Computed values

## Pb4SnSeTe4 (11-20) (R-3m), thickness t = 4.5 Å
LDA results
ionisation energy: 4.90 eV

## CsBr2 (1 1 0) (I4/mmm), thickness t = 6.9 Å
HISS+SOC results
ionisation energy: 6.56 eV

## YGaF6 (0 0 1) (Fm-3m), thickness t = 12.2 Å
r²SCAN results
ionisation energy: 8.91 eV

## ordered In0.25Ga0.75P0.25Sb0.75 (0 1 0) (P1), thickness t = 6.4 Å
r²SCAN results
ionisation energy: 4.94 eV

## Ca2CdI6 (P-31m), two-dimensional crystal, layer number N = 1
TASK results
ionisation energy: 7.20 eV

## LaLuO3 (P3m1), (11-20) surface, 5.6 Å film
AM05 results
ionisation energy: 3.70 eV

## ZrTiSnS6 (R3), sheet, 1 layer
r2SCAN+D3(BJ) results
remark: doubtful
ionisation energy: 6.75 eV

## Cu2FeSnS4 (I-42m), (100) surface, 8.1 Å film
HSE06 results
remark: not the ground state
ionisation energy: 6.00 eV